First-principles data

| compound | symmetry | theory | lowest optical phonon at the zone centre (negative if imaginary) [cm⁻¹] |
|---|---|---|---|
| KBaMo6S6 | P-6 | PET-OMAD-S (machine-learned potential) | 38.67 |
| AuNiP | P4/nmm | DFT (PBEsol) | 41.15 |